formula	symmetry	theory	formation energy [eV atom⁻¹]
Ba4 Nb2 O12 W1	R$\bar{3}$m	r²SCAN	-3.09
Ga2 O11 Si4	P1	r2SCAN+rVV10	-2.71
Ho2 Ir2 Si1	Immm	r²SCAN	-1.05
Li3NiFe4O8	C2/m	r2SCAN+U	-1.77